First-principles data

Compound, Symmetry, System, Method, Remark, N(E) within ~0.2 eV of EF [states/eV per atom]
hexagonal Hf4C2AsS(11-20), P-6m2, slab thickness = 8.4 Å, DFT (r2SCAN), -, 0.431
tetragonal Pd4AuZn5(110), P4/mmm, slab thickness = 8.1 Å, optB88-vdW, doubtful, 0.426
orthorhombic In2Te, Cmcm, -, r2SCAN+SOC, -, 0.354
rhombohedral SbSe2, R-3m, "2D sheet, layer count 4", r2SCAN+rVV10, -, 0.624